formula, symmetry, case, experiment, method, remark, result
trigonal Ti4Al2CN, #164, -, -, DFT-PBEsol, -, density of states within about 0.2 eV of the Fermi level 0.446 states/eV per atom
cubic CuCo5S8, #216, -, -, DFT-PBEsol, -, lattice constant a 9.233 Å; density 5.187 g/cm³; mean distance to the nearest neighbour 2.169 Å; shortest distance from Cu to its first shell of neighbours 2.198 Å; longest distance from Cu to its first shell of neighbours 2.198 Å
cubic Mn3AlC, #221, without spin polarization, -, DFT-r2SCAN, -, density of states within about 0.4 eV of the Fermi level 1.505 states/eV per atom
monoclinic CoCu2Au3In6, #10, -, -, DFT-PBE, -, density of states within about 0.4 eV of the Fermi level 0.433 states/eV per atom
MnFeCo6, P4/mmm, -, -, DFT-PBEsol, doubtful, density of states within about 0.2 eV of the Fermi level 1.464 states/eV per atom; spin polarisation near the Fermi level -17.56 %; largest spin moment on one atom 2.553 μB
monoclinic PbSnSSe, #6, "(001) biaxial strain, ε = -2%", -, rev-vdW-DF2, -, lattice constant a 4.292 Å; lattice constant b 4.109 Å; lattice constant c 11.84 Å; density 6.950 g/cm³; mean distance to the nearest neighbour 2.733 Å; shortest distance from Pb to its first shell of neighbours 2.830 Å
monoclinic scandium aluminate (ScAlO3), #12, -, "ScAlO3 (orthorhombic perovskite, Pnma): bulk modulus = 232 GPa (298 K)", DFT-PBEsol, -, bulk modulus 163 GPa
InGaO3 II, -, -, "InGaO3 (β-Ga2O3 type, C2/m): band gap = 3.3 eV (approximate)", DFT-PBE, -, computed smallest direct gap 1.836 eV